{"formula": "In4Ba", "sg": "I4/mmm, tetragonal", "case": "(100) facet, 9.9 Å film", "xc": "r²SCAN", "workfunction [eV]": 3.8}
{"formula": "NbAs2", "sg": "C2/m, monoclinic", "case": "(100) facet, 4.1 Å film", "xc": "rSCAN", "remark": "doubtful: it includes the strain energy of another functional's geometry", "surface energy per unit area [J/m2]": 1.1}
{"formula": "TiGaO3", "sg": "R3c", "xc": "PBEsol", "formation energy from the elements [eV/atom]": -2.3}
{"formula": "B3 AlSb", "case": "(110) facet, 6.6 Å film", "xc": "rSCAN", "conduction band minimum below the vacuum level [eV]": 5.0, "lab value": "electron affinity = 3.65 eV (single crystal, (110) face, photoelectric threshold minus gap)"}
{"formula": "Si8C7Ge", "sg": "Pm, monoclinic", "case": "B dopant on a Si site (site 1 of 8), 1 in 16", "xc": "PBE", "density of states N(E) averaged over approximately EF ± 0.4 eV [states/eV per atom]": 0.015}
{"formula": "CaMg2CdN2I2", "sg": "Cmm2", "xc": "PBE+D2", "computed E_gap [eV]": 1.1}
{"formula": "Sn2GeC3Si4", "sg": "Cm, monoclinic", "xc": "r²SCAN", "formation energy from the elements [eV/atom]": 0.3}
{"formula": "hP12-WB2", "sg": "P6_3/mmc, hexagonal", "case": "neutral W vacancy, 48-atom cell, B-rich", "xc": "PET-OMAD-S (machine-learned potential)", "energy of formation [eV]": 1.1}